With r²SCAN, we obtain for the Mn-O pair (Mn on Mo's site and interstitial O) in Mo [Im-3m] (108-site supercell, 3.90 Å apart, sharing 1 host neighbour, O beside 6 Mo) a change in total relaxation volume on association of the two defects of -0.2 Å^3, a largest displacement among the host lattice atoms of 0.38 Å, a q_Bader(Mn) of 0.24 e, a minimum Mn-Mo distance of 2.63 Å, an offset Δr(Mn) from the lattice site of 0.07 Å and a q_Bader(O) of -1.27 e.

With r²SCAN, we obtain for the substitutional-interstitial Si-C pair (Si on the Ru site) in ruthenium metal (Ru) [P63/mmc, #194] (96-site supercell, pair separation 3.37 Å, 3 common host neighbors, C coordinated by 6 Ru) a change in total relaxation volume on association of the two defects of -0.1 Å^3, a largest displacement among the host lattice atoms of 0.11 Å, a q_Bader(Si) of 0.36 e, a minimum Si-Ru distance of 2.61 Å, an offset Δr(Si) from the lattice site of 0.06 Å and a q_Bader(C) of -0.84 e.